Computed values

Crystal, Space group, Case, Theory, Remark, Result
Si, "Fd-3m, no. 227", "cleavage fracture on a (111) plane decorated with Ge_Si substitutional defects, 3.9 Ge atoms/nm² (1 per 2 primitive surface cells), charge-neutral supercell, cleaved between atomic layers 2.36 Å apart", r2SCAN, "not checked against measurements; may depend on the slab's thickness; less certain, as the guest may lift the face's reconstruction", "segregation energy per Ge atom from the bulk to the relaxed fracture surface (negative for an embrittler) -0.23 eV; change in relaxed work of separation ΔW_sep/W_sep,0 relative to the pure crystal -4.7 %; relaxed cleavage energy (sum over both faces) 2.89 J/m²"
Ru, "P63/mmc, no. 194", "cleavage fracture on a (0001) plane decorated with Ge_Ru substitutional defects, 3.95 Ge atoms/nm² (1 per 4 primitive surface cells), charge-neutral supercell, cleaved between atomic layers 2.13 Å apart", r2SCAN+rVV10 on r2SCAN geometries, the same calculation in r2SCAN missed its lab check; r2SCAN probably overstates the clean faces' magnetism, "segregation energy per Ge atom from the bulk to the relaxed fracture surface (negative for an embrittler) -1.57 eV; change in relaxed work of separation ΔW_sep/W_sep,0 relative to the pure crystal -15.2 %"